First-principles data

* Al(CH3CH(CH2)CH3)(iPr-amd) adsorbed on Al-terminated Ni2Al3(10-11), iPr-amd: N,N'-diisopropylacetamidinate: rev-vdW-DF2 (remark: this method missed its lab check) formation energy (reference phases: Al(s), CH4(g), NH3(g), H2(g)) 6.05 eV
* diamond cubic silicon, (In_Si + Se_Si) complex, global-minimum configuration found for each charge state: DD-r²SCAN relaxation volume of the defect with charge 0 15.3 Å^3, slope of the defect formation energy versus biaxial strain in the (001) plane (tensile positive) for charge state 0 -120 meV/%, strain derivative of the defect formation energy for uniaxial stress along [110] (tensile strain positive), charge state 0, minimum over defect orientations -77 meV/%, strain sensitivity of the defect formation energy under [110] uniaxial tensile stress, signed maximum over orientations (q = 0) -35 meV/%
* single molybdenum atom on the TiN(111) surface capped by a full NH monolayer at the lattice sites of the next nitrogen layer: r²SCAN+rVV10 (remark: this method missed its lab check on metal adatoms; a lower site may have been missed; an idealized termination; one such structure, met by chance) adsorption energy vs. the gas-phase atom in the incorporated or restructured geometry -4.440 eV
* wurtzite aluminum nitride in P63mc, (Ga_Al + Li_Al) complex, defect charge 0, total spin 1, approximate point group Cs: PBEsol on HSE06 geometries spin population summed over all Al atoms 0.04 electrons, spin population summed over all Ga atoms 0.00 electrons, spin population summed over all Li atoms 0.06 electrons, spin population summed over all N atoms 1.91 electrons
* amorphous mixed oxide of indium, gallium and zinc in the atomic proportions 3:1:1, O atom (neighbours Zn at 2.05 Å (which has 4 O), Zn at 2.08 Å (4 O), In at 2.10 Å (5 O), In at 2.16 Å (4 O); 2.46 Å from the defect) at an O vacancy (charge +2; the missing O was bonded to 3 In and 1 Zn; nearest metals In at 2.5 Å, In at 2.6 Å, Zn at 2.7 Å, In at 2.9 Å and In at 3.4 Å): r²SCAN (remark: not checked against measurements; a learned potential made the glass; without the cell's charged background, about 0.2 eV higher per unit of positive charge; with the core hole its sign may differ) initial-state oxygen 1s core-electron binding energy minus its mean value in the film without defects 0.93 eV, initial-state O 1s core-level binding energy shift relative to the same atom in the defect-free structure 0.95 eV
* the reaction Ti(CH3)Cl2* → Ti(CH3)Cl* + Cl* on Si/Ti-terminated C54-TiSi2(131) (axes a < b < c): RPBE//rev-vdW-DF2 (remark: this method puts whole depositions too far uphill) reaction energy relative to isolated adsorbed species, without coadsorbate interactions -0.11 eV
* freestanding (011)-oriented HfO2 thin film 8 cation layers thick, cut from the ferroelectric orthorhombic Pca2_1 phase, P along c, 1 Cl⁻ added to the P+ surface and 1 H⁺ to the P− surface per 37 Å²: HSE06 on r²SCAN+rVV10 geometries (remark: not checked against measurements; the bare film is only metastable) ΔE_rxn per pair of charges added to the faces (clean-slab reference, HCl consumed, exothermic if negative) -3.158 eV
* clean RuAl(110) surface, ordered monolayer of the thiol C11H24OS (R-SH → RS* + ½ H2, R = 11-hydroxyundecyl): BEEF-vdW on rev-vdW-DF2 geometries (remark: this kind of calculation missed its lab check; r2SCAN+rVV10's magnetism here may be an artefact) surface coverage that minimizes the energy per molecule (out of 3.19, 3.99 and 5.32) 3.99 molecules/nm²
* amorphous mixed oxide of indium, gallium and zinc in the atomic proportions 1:3:6, Ga atom (bonded to 4 O; 2.50 Å from the defect) at an O vacancy holding two H (charge 0; as two H on metals; the missing O was bonded to 2 Ga and 1 Zn; nearest metals Ga at 1.8 Å, Ga at 1.9 Å, Zn at 2.5 Å, Ga at 2.6 Å and Zn at 3.2 Å): HSE06 on r²SCAN geometries (remark: such values missed their lab check; a learned potential made the glass) ⁷¹Ga quadrupole coupling constant (C_Q) 19.3 MHz
* amorphous indium zinc oxide with an atomic In:Zn ratio of 1:3, O atom (bonded to 1 In and 3 Zn; 2.84 Å from the defect) at an O vacancy (charge +2; the missing O was bonded to 2 In and 2 Zn; nearest metals In at 2.4 Å, In at 2.5 Å, Zn at 2.5 Å, Zn at 2.9 Å and Zn at 2.9 Å): HSE06 on r²SCAN geometries (remark: such values missed their lab check; a learned potential made the glass; the sign means little, as η is near 1) ¹⁷O QCC (C_Q) -3.28 MHz
* one extra Ir atom in phosphosilicate glass whose P:Si atomic ratio is 1:8, ground-state site in each structural model, averaged over models: r²SCAN (remark: not checked against measurements; the glass is a bond-switching model; inside a band) ε(+3/+2) − E_v -0.54 eV
* clean GaAs(110), C atom (bonded to H and 2 C; one of 2 alike) of intact adsorbed MgCp2, coverage = 0.74/nm2: HSE06 ΔSCF on r²SCAN+rVV10 geometries (remark: not checked against measurements; partly dissociated, with a bond stretched by over 18%) C 1s binding energy shift relative to C bonded to H, 2 C and Mg in gas-phase MgCp2 -1.16 eV
* wurtzite AlN with Ga on 4.17% of the cation sites and La on 4.17% of the cation sites, stress-free, one quasi-random Al44Ga2La2N48 cell, uniform polarization reversal through the layered hexagonal structure: r²SCAN (remark: not checked against measurements) energy barrier for polarization reversal 285.3 meV per formula unit, energy of the switched state referenced to the as-built state, dopants staying on the same sites 1.0 meV per formula unit, spontaneous polarisation along c, taken as half the switched charge 131.1 μC cm⁻²
* C2H4(ads) → 2 CH2(ads) on HfN(100) with Hf/N termination: RPBE//rev-vdW-DF2 intrinsic activation energy of the surface step, from the adsorbed reactant 1.77 eV, E_TS − E(gas-phase reactant) 1.24 eV
* elementary step SiH3N(CH3)2* → SiH2N(CH3)2* + H* on the Si termination of tetragonal MoSi2(112) at 6.5 nm⁻² Br precoverage, 1.24 nm² surface supercell: harmonic transition-state theory on RPBE//rev-vdW-DF2 (remark: the layer has a lower arrangement that the search missed; the surface itself rearranges; may be too fast, as any rise to the separated fragments isn't counted) log10(reaction probability per collision from the gas) at 300 °C, site blocking by the layer ignored -22.3
* amorphous InGaZnO4 with 6.9 OH per nm², band of the Ga-O stretch of OH bonded to Ga (the higher in wavenumber of 2 such; one mode per cell) at the reacting site before the step O-H* + MoO2Cl2 → O-MoO2Cl* + HCl, 1.2 nm² cell: r²SCAN+rVV10 (remark: such values missed their lab check in r2SCAN+rVV10; one small patch, and a learned potential made the glass) harmonic frequency 683 cm⁻¹, harmonic frequency with H replaced by D 668 cm⁻¹
* Ge(110) surface with all other surface sites capped by H, reaction B(CH3)3(g) → B(CH3)2* + CH3* (dissociative adsorption) at two bonded surface atoms (bare Ge and bare Ge), surface cell area 1.36 nm²: HSE06-D3(BJ)//r²SCAN+rVV10 with a ωB97M-V cluster correction (remark: not checked against measurements) adsorption energy before reaction, E(adsorbed) − E(separated) -0.44 eV, reaction energy relative to the separated reactants -1.28 eV
* reaction Ru(cyclo[C(CH2CH2)CHCHCHCH])(dmpd)* → Ru(dmpd)* + cyclo[C(CH2CH2)CHCHCHCH]* on Ru(10-11), dmpd: 2,4-dimethylpentadienyl: harmonic transition-state theory on optB88-vdW//rev-vdW-DF2 (remark: the same calculation in rev-vdW-DF2 missed its lab check on barriers; an adsorbate's ring lies on the surface, and has nearly left its metal) log10 of the forward rate coefficient in s⁻¹ at 200 °C 10.3, log10 of the forward rate coefficient in s⁻¹ at 300 °C 10.8, log10 of the forward rate coefficient in s⁻¹ at 400 °C 11.1
* zinc-blende gallium phosphide in F-43m, point defect Re_Ga, spin magnetic moments of 1 and 0 μB in charge states +1 and 0, respectively: HSE ε(+1/0) − E_v 0.39 eV, E_c − ε(+1/0) 1.87 eV
* corundum (alumina), (Ge_Al + N_O) complex, charge +1, spin 1/2, about C1 symmetry, nucleus: Al with 5 O at 1.82 to 1.98 Å and 1 N at 2.05 Å, 2.05 Å from the atom with the most spin: PBEsol on HSE06 geometries net unpaired spin inside the atomic Voronoi polyhedron 0.006 electrons
* bare rutile SnO2(110), F atom (in C5HF6O2; bonded to C; one of 6 alike) of reacted hexafluoroacetylacetone (enol) (split into C5HF6O2 (on Sn) and H (on O)), coverage 0.78 per nm²: r²SCAN+rVV10 (remark: other products may be lower) internuclear distance of the fluorine-carbon bond 1.35 Å, vertical offset Δz from the highest non-H atom of the pre-adsorption surface 3.3 Å
* GaEt3 adsorbed on 4H-SiC(0001), with one H on each top Si atom, intact molecule, surface coverage 1.02 nm^-2: r²SCAN+rVV10 Bader net charge on the adsorbed molecule or its fragments -0.03 e, adsorption-induced vacuum level shift 0.03 eV
* zero-bias junction of w-ZnO(0001) with Ti-terminated TiN(111) on both sides, t = 8 cation layers, B1 TiN strain-matched to the film, single-domain state: HSE06 band edges on the r²SCAN+rVV10 line-up (remark: this method missed its lab check; an interface reacted; sensitive to the k-mesh; carriers spilled into the film in r2SCAN+rVV10, so barriers and fields reflect a pinned band edge, not the interface) electron Schottky barrier height with polarization pointing away from the interface -0.78 eV, electron barrier Φ_e at the interface with positive bound polarization charge -0.27 eV, hole Schottky barrier height with polarization pointing away from the interface 3.32 eV, hole SBH at the interface on the head side of the polarization vector 2.82 eV
* C in Fd-3m, O on C's site next to Sn on C's site, charge +1, spin 1/2, about Cs symmetry, nucleus: C with 4 C at 1.51 to 1.56 Å, 1.51 Å from the atom with the most spin: r²SCAN on HSE06 geometries net unpaired spin inside the atomic Voronoi polyhedron -0.011 electrons